Simulation summary

When In₂HfS₃ (P2₁/m) is calculated with r2SCAN+rVV10, the average Bader volume of In is 26.8 Å3, the average Bader volume of Hf is 12.2 Å3 and the average Bader volume of S is 26.5 Å3.